Q: What does r2SCAN meta-GGA give for In5 K1 S8 (#12)?
A: The calculated band gap is 1.9 eV.

Q: What does r2SCAN meta-GGA give for Hf2 Sb3 Sn1 (#115)?
A: The shear modulus G is 45.3 GPa, the Young modulus is 117 GPa, the ν is 0.29, the mass per unit volume is 9.77 g/cc, the bulk modulus is 93.6 GPa and the Ranganathan–Ostoja-Starzewski anisotropy index is 1.3.

Task: estimate the r2SCAN meta-GGA result for As2 Rh9 Sn3 Y3 (#189).
Answer: worst-axis ρ0λ 52.8 ×10⁻¹⁶ Ω m²

Q: What does r2SCAN meta-GGA give for Bi1 C1 Sc1 Y2 (#123)?
A: The bulk modulus B is 85 GPa.

Q: What does HSE06 hybrid DFT give for Mg2 Na3 Sb1 Se6 (#12)?
A: The calculated smallest direct gap is 1.25 eV, the calculated Eg^SOC is 1.08 eV and the calculated spin-orbit-corrected direct band-gap energy is 1.14 eV.

Task: estimate the r2SCAN meta-GGA result for Al2 Ca6 N1 (#139).
Answer: zz component of the Al electric-field-gradient tensor in its principal axis system -0.47 ×10²¹ V/m², (Vxx − Vyy)/Vzz at the Al site 0.00, absolute value of the nuclear quadrupole coupling constant of aluminum 1.68 MHz, highest Al NQR frequency 0.505 MHz, zz component of the N electric-field-gradient tensor in its principal axis system 0.14 ×10²¹ V/m² and (Vxx − Vyy)/Vzz at the N site 0.00

Task: estimate the r2SCAN + SOC result for Cs5 Cu1 P2 (#194).
Answer: valence-band spin splitting Δv 0.00 meV, α (VB spin splitting) 0.00 eV Å, SOC-induced conduction-band spin splitting 0.00 meV and coefficient α of the linear-in-k spin splitting in the conduction band 0.00 eV Å

Task: estimate the r2SCAN + SOC result for C9H16N3O2P (#4).
Answer: valence-band spin splitting Δv 0.00 meV and SOC-induced conduction-band spin splitting 0.00 meV